We ran r²SCAN+rVV10 on Zn adatom on free-standing h-BN monolayer with one 90°-rotated bond (Stone-Wales defect) (relaxed adsorption geometry, approach from above, periodic sheet of 72 atoms) (remark: the atom heals the defect) and found that its highest occupied eigenvalue aligned to the electrostatic vacuum potential on the atom's side is -6.07 eV and its lowest unoccupied molecular orbital (LUMO) energy with respect to the vacuum on the atom's side of the sheet is -1.06 eV.
We ran r²SCAN+rVV10 on one Ir atom on free-standing monolayer 1H-MoS2 with O in place of both S atoms of one column (where it lands, in a periodic sheet of 81 atoms) and found that its highest occupied eigenvalue aligned to the electrostatic vacuum potential on the atom's side is -5.58 eV and its lowest unoccupied molecular orbital (LUMO) energy with respect to the vacuum on the atom's side of the sheet is -4.95 eV.
We ran HSE06+rVV10 on r²SCAN+rVV10 geometries on one Na atom on a free-standing 1H-WS2 sheet with an O impurity on one S site of the upper surface (relaxed adsorption geometry, approach from above, periodic sheet of 81 atoms) (remark: the spin state depends on the k-mesh) and found that its highest occupied eigenvalue aligned to the electrostatic vacuum potential on the atom's side is -3.52 eV and its lowest unoccupied molecular orbital (LUMO) energy with respect to the vacuum on the atom's side of the sheet is -3.27 eV.
We ran HSE06+rVV10 on r²SCAN+rVV10 geometries on one Mo atom on free-standing monolayer 1T-PtS2 with two S vacancies, one in each face and as close as they can be (where it lands, in a periodic sheet of 46 atoms) and found that its highest occupied eigenvalue aligned to the electrostatic vacuum potential on the atom's side is -6.11 eV and its lowest unoccupied molecular orbital (LUMO) energy with respect to the vacuum on the atom's side of the sheet is -5.32 eV.